Relaxed structures from a DFT study of these cases:
- Rh in place of one Ru atom in the top plane of the Ru(10-10) surface
- Rh in place of one Ru atom 0.7 Å below the Ru(10-10) surface
- Rh in place of one Ru atom 3.0 Å below the Ru(10-10) surface
- Rh in place of one Ru atom 4.6 Å below the Ru(10-10) surface

They can include metastable forms, forms that only their symmetry keeps from distorting, and reference structures, such as a clean host or a free molecule. Many lattices were held, and may come from another functional. Learned potentials proposed many of the starting structures, and made any amorphous part.

A slab (1 Rh and 59 Ru atoms), relaxed in rev-vdW-DF2 with the first 18 atoms held:
60
Lattice="8.127 0 0 0 8.5463 0 0 0 23.7" pbc="T T F"
Ru 1.355 1.068 5.5
Ru 4.064 1.068 5.5
Ru 6.772 1.068 5.5
Ru 1.355 5.341 5.5
Ru 4.064 5.341 5.5
Ru 6.772 5.341 5.5
Ru 0 3.205 6.282
Ru 2.709 3.205 6.282
Ru 5.418 3.205 6.282
Ru 0 7.478 6.282
Ru 2.709 7.478 6.282
Ru 5.418 7.478 6.282
Ru 0 1.068 7.846
Ru 2.709 1.068 7.846
Ru 5.418 1.068 7.846
Ru 0 5.341 7.846
Ru 2.709 5.341 7.846
Ru 5.418 5.341 7.846
Ru 1.355 3.205 8.594
Ru 4.064 3.205 8.594
Ru 6.772 3.205 8.594
Ru 1.354 7.478 8.593
Ru 4.062 7.478 8.595
Ru 6.774 7.478 8.595
Ru 1.355 1.067 10.179
Ru 4.064 1.07 10.18
Ru 6.772 1.069 10.18
Ru 1.354 5.344 10.178
Ru 4.063 5.341 10.179
Ru 6.772 5.341 10.18
Ru 0.001 3.205 10.95
Ru 2.708 3.205 10.95
Ru 5.418 7.478 10.949
Ru 5.418 3.206 10.953
Ru 2.712 7.479 10.958
Ru 8.123 7.479 10.958
Ru 2.712 1.071 12.54
Ru 5.418 1.064 12.541
Ru 8.125 1.071 12.539
Ru 2.712 5.34 12.539
Ru 5.418 5.347 12.541
Ru 8.125 5.34 12.539
Ru 1.354 3.206 13.3
Ru 4.065 3.206 13.299
Ru 6.771 3.206 13.299
Ru 1.354 7.479 13.302
Ru 4.057 7.479 13.299
Ru 6.779 7.479 13.299
Ru 1.355 1.075 14.857
Ru 4.056 1.08 14.86
Ru 6.78 1.079 14.859
Ru 1.355 5.336 14.857
Ru 4.056 5.331 14.86
Ru 6.78 5.331 14.859
Ru 0.001 3.205 15.541
Ru 2.708 3.205 15.541
Ru 5.419 3.205 15.536
Ru 0.001 7.478 15.531
Ru 2.708 7.479 15.531
Rh 5.418 7.479 15.565

A slab (1 Rh and 59 Ru atoms), relaxed in rev-vdW-DF2 with the first 18 atoms held:
60
Lattice="8.127 0 0 0 8.5463 0 0 0 23.7" pbc="T T F"
Ru 1.355 1.068 5.5
Ru 4.064 1.068 5.5
Ru 6.772 1.068 5.5
Ru 1.355 5.341 5.5
Ru 4.064 5.341 5.5
Ru 6.772 5.341 5.5
Ru 0 3.205 6.282
Ru 2.709 3.205 6.282
Ru 5.418 3.205 6.282
Ru 0 7.478 6.282
Ru 2.709 7.478 6.282
Ru 5.418 7.478 6.282
Ru 0 1.068 7.846
Ru 2.709 1.068 7.846
Ru 5.418 1.068 7.846
Ru 0 5.341 7.846
Ru 2.709 5.341 7.846
Ru 5.418 5.341 7.846
Ru 1.354 3.205 8.593
Ru 4.063 3.204 8.596
Ru 6.772 3.204 8.596
Ru 1.354 7.478 8.593
Ru 4.063 7.479 8.596
Ru 6.772 7.479 8.596
Ru 1.354 1.069 10.177
Ru 4.058 1.068 10.188
Ru 6.777 1.068 10.188
Ru 1.354 5.342 10.178
Ru 4.063 5.342 10.179
Ru 6.772 5.341 10.179
Ru 5.417 3.205 10.95
Ru 0 3.208 10.95
Ru 2.707 3.207 10.95
Ru 0 7.476 10.951
Ru 2.707 7.476 10.951
Ru 5.417 7.479 10.95
Ru 2.708 1.069 12.534
Ru 5.417 1.069 12.545
Ru 8.126 1.069 12.533
Ru 0.001 5.342 12.541
Ru 2.706 5.342 12.541
Ru 5.417 5.342 12.537
Ru 1.353 3.21 13.308
Ru 4.062 3.207 13.3
Ru 6.771 3.207 13.301
Ru 1.354 7.475 13.308
Ru 4.062 7.477 13.301
Ru 6.771 7.477 13.301
Rh 1.353 1.069 14.9
Ru 4.067 1.069 14.855
Ru 6.766 1.069 14.855
Ru 1.354 5.343 14.854
Ru 4.069 5.342 14.865
Ru 6.763 5.342 14.866
Ru 2.723 3.225 15.537
Ru 5.417 3.202 15.54
Ru 8.111 3.226 15.537
Ru 2.722 7.46 15.537
Ru 5.417 7.482 15.54
Ru 8.111 7.459 15.537

A slab (1 Rh and 59 Ru atoms), relaxed in rev-vdW-DF2 with the first 18 atoms held:
60
Lattice="8.127 0 0 0 8.5463 0 0 0 23.7" pbc="T T F"
Ru 1.355 1.068 5.5
Ru 4.064 1.068 5.5
Ru 6.772 1.068 5.5
Ru 1.355 5.341 5.5
Ru 4.064 5.341 5.5
Ru 6.772 5.341 5.5
Ru 0 3.205 6.282
Ru 2.709 3.205 6.282
Ru 5.418 3.205 6.282
Ru 0 7.478 6.282
Ru 2.709 7.478 6.282
Ru 5.418 7.478 6.282
Ru 0 1.068 7.846
Ru 2.709 1.068 7.846
Ru 5.418 1.068 7.846
Ru 0 5.341 7.846
Ru 2.709 5.341 7.846
Ru 5.418 5.341 7.846
Ru 1.356 3.206 8.593
Ru 4.063 3.206 8.594
Ru 6.771 3.206 8.593
Ru 1.356 7.477 8.593
Ru 4.063 7.477 8.594
Ru 6.771 7.477 8.593
Ru 1.352 1.068 10.173
Ru 4.063 1.068 10.177
Ru 6.774 1.068 10.173
Ru 1.355 5.342 10.177
Ru 4.063 5.341 10.18
Ru 6.772 5.342 10.177
Ru 0 3.217 10.947
Ru 0 7.466 10.948
Ru 2.709 3.205 10.952
Ru 5.417 3.205 10.952
Ru 2.709 7.478 10.952
Ru 5.418 7.478 10.952
Rh 0 1.068 12.534
Ru 2.717 1.069 12.545
Ru 5.409 1.068 12.545
Ru 0 5.341 12.539
Ru 2.71 5.342 12.54
Ru 5.417 5.342 12.54
Ru 1.36 3.217 13.306
Ru 4.063 3.21 13.306
Ru 6.765 3.217 13.306
Ru 1.361 7.466 13.306
Ru 4.063 7.473 13.306
Ru 6.765 7.466 13.306
Ru 1.362 1.069 14.865
Ru 4.063 1.068 14.858
Ru 6.764 1.068 14.865
Ru 1.355 5.342 14.858
Ru 4.063 5.341 14.866
Ru 6.772 5.342 14.858
Ru 2.705 3.204 15.544
Ru 5.421 3.204 15.544
Ru 8.126 3.203 15.538
Ru 2.705 7.48 15.544
Ru 5.421 7.48 15.544
Ru 8.126 7.48 15.538

A slab (1 Rh and 59 Ru atoms), relaxed in rev-vdW-DF2 with the first 18 atoms held:
60
Lattice="8.127 0 0 0 8.5463 0 0 0 23.7" pbc="T T F"
Ru 1.355 1.068 5.5
Ru 4.064 1.068 5.5
Ru 6.772 1.068 5.5
Ru 1.355 5.341 5.5
Ru 4.064 5.341 5.5
Ru 6.772 5.341 5.5
Ru 0 3.205 6.282
Ru 2.709 3.205 6.282
Ru 5.418 3.205 6.282
Ru 0 7.478 6.282
Ru 2.709 7.478 6.282
Ru 5.418 7.478 6.282
Ru 0 1.068 7.846
Ru 2.709 1.068 7.846
Ru 5.418 1.068 7.846
Ru 0 5.341 7.846
Ru 2.709 5.341 7.846
Ru 5.418 5.341 7.846
Ru 1.355 3.205 8.594
Ru 4.063 3.205 8.594
Ru 6.772 3.205 8.595
Ru 1.358 7.478 8.589
Ru 4.063 7.478 8.594
Ru 6.768 7.478 8.589
Ru 1.358 1.08 10.178
Ru 4.063 1.071 10.179
Ru 6.768 1.08 10.178
Ru 1.358 5.33 10.178
Ru 4.063 5.339 10.179
Ru 6.768 5.33 10.178
Rh 0 7.478 10.949
Ru 2.718 7.478 10.948
Ru 5.408 7.478 10.949
Ru -0.001 3.205 10.953
Ru 2.71 3.205 10.952
Ru 5.416 3.205 10.951
Ru 0 1.079 12.544
Ru 2.709 1.07 12.541
Ru 5.417 1.07 12.541
Ru 0 5.331 12.543
Ru 2.709 5.34 12.541
Ru 5.417 5.34 12.541
Ru 1.352 3.205 13.31
Ru 4.062 3.205 13.306
Ru 6.772 3.205 13.31
Ru 1.359 7.478 13.312
Ru 4.062 7.478 13.306
Ru 6.767 7.478 13.312
Ru 1.354 1.071 14.861
Ru 4.063 1.072 14.859
Ru 6.772 1.071 14.861
Ru 1.354 5.34 14.861
Ru 4.063 5.339 14.86
Ru 6.772 5.34 14.861
Ru 2.708 3.206 15.547
Ru 5.416 3.205 15.548
Ru 8.126 3.206 15.548
Ru 2.702 7.478 15.536
Ru 5.423 7.478 15.535
Ru 8.126 7.479 15.54
